compound, system, theory, isotropic ⁷Li hyperfine coupling a [MHz], axial ⁷Li hyperfine coupling b (A∥ = a + 2b) [MHz], net spin on the atom (in its Voronoi cell) [electrons]
monoclinic Ga2O3, "defect pair of H in an interstitial position and a Li atom occupying a Ga lattice site (H_i–Li_Ga), charge 0, spin 1/2, on the Ga site with 4 O at a mean 1.84 Å, about C1 symmetry, nucleus: Li with 4 O at 1.79 to 2.01 Å, part of the defect, 1.9 Å from the atom with the most spin", DD-PBE0 on HSE06 geometries, -3.42, 3.03, -0.003